Computed values

1. La3CoSn (Pm-3m), +1.6% biaxial strain in the (111) plane, other dimensions held: HISS+SOC density of states within about 0.2 eV of the Fermi energy 0.584 states/eV per atom, energy relative to the unstrained structure 5.797 meV per atom, average in-plane stress (tensile positive) 1.940 GPa
2. MgY₂Ir₂ (Immm, No. 71), at 1.5 GPa: LDA density of states within about 0.2 eV of the Fermi energy 0.474 states/eV per atom
3. HfMoSi₂C₄ (P3m1, No. 156), -1% biaxial strain in the (0001) plane: rev-vdW-DF2 (remark: doubtful: the average over energy may be far from the value at the Fermi level itself, and can even change the other way) density of states within about 0.2 eV of the Fermi energy 0.411 states/eV per atom
4. AlPdAu₆ (I4/mmm, No. 139): TM density of states within about 0.2 eV of the Fermi energy 0.305 states/eV per atom
5. ScRhCuAl (F4̄3m, No. 216): LDA density of states within about 0.2 eV of the Fermi energy 0.548 states/eV per atom, ⟨vF⟩ 5.269 10⁵ m/s
6. HfMg (P4/nmm), on the lattice of HfCd: r²SCAN density of states within about 0.2 eV of the Fermi energy 0.540 states/eV per atom, isotropically averaged Drude plasma energy 4.113 eV, Drude ħω_p (ab-plane component) 4.467 eV, unscreened plasma frequency along c 3.293 eV, bulk resistivity × MFP, directional mean 17.29 10⁻¹⁶ Ω m², ρλ perpendicular to the c-axis 14.76 10⁻¹⁶ Ω m²
7. TiIrRhPt (Pmmm, No. 47), +3% uniaxial strain along [100]: HSE density of states within about 0.2 eV of the Fermi energy 0.311 states/eV per atom, ⟨vF⟩ 6.913 10⁵ m/s, energy relative to the unstrained structure 14.13 meV per atom, axial stress under uniaxial loading (tensile positive) 10.57 GPa
8. Pd₂NiGa (P4/mmm, No. 123): PBEsol+SOC density of states within about 0.2 eV of the Fermi energy 0.902 states/eV per atom, largest local spin magnetic moment μ_spin 0.379 Bohr magnetons, maximum magnitude of the site-projected orbital moment 0.039 Bohr magnetons
9. RhPdCuAl (F4̄3m, No. 216), +1% biaxial strain in the (111) plane: r²SCAN density of states within about 0.2 eV of the Fermi energy 0.260 states/eV per atom, ⟨vF⟩ 6.713 10⁵ m/s, energy relative to the unstrained structure 3.047 meV per atom, average in-plane stress (tensile positive) 3.611 GPa
10. Si5CGe4 (I-4m2), at 12 GPa: LDA+SOC density of states within about 0.2 eV of the Fermi energy 0.082 states/eV per atom
11. TiMoPtCu (Pmmm): WC density of states within about 0.2 eV of the Fermi energy 0.775 states/eV per atom, ⟨vF⟩ 3.811 10⁵ m/s
12. BaIrF₆ (barium hexafluoroiridate(IV)) (R3̄m, No. 166): revTPSS density of states within about 0.2 eV of the Fermi energy 0.856 states/eV per atom, electron spin polarization in an energy window around EF -98.78 %, largest local spin magnetic moment μ_spin 0.702 Bohr magnetons